Computed values

| Crystal | Symmetry | System | Theory | Remark | Result |
|---|---|---|---|---|---|
| clean RuAl(110) | - | surface Al atom (bonded to 6 Ru and 4 Al, and to B of the adsorbate; level with the adsorbate-free surface's top heavy atom) beside intact adsorbed BH3, coverage 1.00 per nm² | r2SCAN on r2SCAN+rVV10 geometries | partly dissociated, with a bond stretched by over 18% | Al Bader charge (ground state) 1.84 e; Bader atomic charge q(Al) in the core-hole final state, hole charge counted 0.40 e |
| sapphire (Al2O3) | - | N on the O site (N_O), charge -1, atom: Al with 1 N at 1.82 Å and 5 O at 1.88 to 2.03 Å, 1.8 Å from the defect | r2SCAN | - | net Bader charge on Al in the ground state 2.49 e; Bader charge difference Δq of Al (defective minus pristine crystal) -0.02 e |
| cubic Si | Fd-3m | cleavage along a (111) plane doped with Al at Si sites, 1.95 Al per nm² or 1 per 4 primitive cells of the plane, neutral cell, cut between atomic planes 2.36 Å apart, with Al on the relaxed surface after cleaving | r2SCAN | - | Bader charge on Al 1.76 e; shortest Al-Si interatomic distance 2.383 angstrom; height of aluminum relative to the outermost substrate atom -0.58 angstrom; local magnetic moment on Al 0.02 Bohr magnetons |
| clean Al(111) | - | surface Al atom (bonded to 12 Al; 2.3 Å below the surface's top heavy atom; one of 16 alike) | r2SCAN on r2SCAN+rVV10 geometries | - | Al Bader charge (ground state) -0.01 e; Bader atomic charge q(Al) in the core-hole final state, hole charge counted -1.67 e |